First-principles data

We ran r2SCAN+rVV10 on a single adatom of Mo on Ta(110) with one quarter of its top-layer sites taken by Pt (remark: the added element's arrangement is assumed) and found that its distance to the nearest Ta atom (at its lowest site) is 2.46 Å, its height above the clean surface's outermost atom (at its lowest site) is 1.35 Å, its Bader charge (at its lowest site) is -0.27 e and its magnitude of its Hirshfeld spin moment (at its lowest site) is 0.00 μB.